Simulation summary

compound, space group, theory, calculated band gap [eV], lab value
ThLa2O4Te, P4/mmm, DD-RSH-CAM with spin-orbit coupling, 3.0, -
Cu2SrGeS4, P3221, hybrid DFT (HSE06), 2.5, Cu2SrGeS4 (trigonal): band gap 2.8 eV